## TlSe-type InGaSe<sub>2</sub>
DFT-r2SCAN results
density of states within about 0.4 eV of the Fermi level: 0.121 states/eV per atom

## CrC4 in Pnnm, on the lattice of CrB4
DFT-r2SCAN results
density of states within about 0.4 eV of the Fermi level: 0.372 states/eV per atom
highest zone-centre vibration of the computed cell: 1464 cm⁻¹

## Nb<sub>2</sub>TaV<sub>3</sub> in R-3m
r²SCAN+D3(BJ)-ATM results
density of states within about 0.4 eV of the Fermi level: 1.204 states/eV per atom
energy of mixing from NbV2 and NbTa2 in the Fd-3m structure: 9.377 meV/atom

## Zr4AgIn in P2/m
DFT-PBEsol results
density of states within about 0.4 eV of the Fermi level: 0.893 states/eV per atom

## SnPt<sub>3</sub>S<sub>4</sub>Se<sub>2</sub>Te<sub>2</sub> in P1
HSE06+D3(BJ) results
density of states within about 0.4 eV of the Fermi level: 0.108 states/eV per atom
energy of mixing from Pt2S2SeTe and Sn2S2SeTe in the Cm structure: -14.34 meV/atom

## CaIn<sub>3</sub>Pd<sub>4</sub> in Im-3m
DFT-r2SCAN results
density of states within about 0.4 eV of the Fermi level: 0.408 states/eV per atom
highest zone-centre vibration of the computed cell: 238.8 cm⁻¹

## Mg<sub>2</sub>InRu<sub>3</sub>Ir<sub>3</sub>Sn<sub>3</sub> in Imm2
DFT-PBEsol results
density of states within about 0.4 eV of the Fermi level: 0.253 states/eV per atom
shear modulus (Hill average): 97.98 GPa
Young's modulus (Hill average): 251.2 GPa
highest zone-centre vibration of the computed cell: 300.6 cm⁻¹
energy of mixing from MgRuIrSn and InRuIrSn in the F-43m structure: -27.31 meV/atom
Poisson's ratio (Hill average): 0.282

## Ti<sub>3</sub>S<sub>3</sub>Se<sub>2</sub>Te in Cm
optB88-vdW results
density of states within about 0.4 eV of the Fermi level: 0.391 states/eV per atom

## Mg5CdZn4Sn2 in I4/mmm, +2.4% biaxial strain in the (001) plane
vdW-DF-cx results
density of states within about 0.4 eV of the Fermi level: 0.356 states/eV per atom

## SnSiTe<sub>3</sub> in P-31m
r²SCAN+rVV10 results
density of states within about 0.4 eV of the Fermi level: 0.328 states/eV per atom

## MoPt<sub>4</sub> in I4/m
DFT-PBEsol results
density of states within about 0.4 eV of the Fermi level: 0.885 states/eV per atom
highest zone-centre vibration of the computed cell: 209.5 cm⁻¹

## HfZr<sub>2</sub>As<sub>4</sub> in I-42d
rev-vdW-DF2 results
density of states within about 0.4 eV of the Fermi level: 0.251 states/eV per atom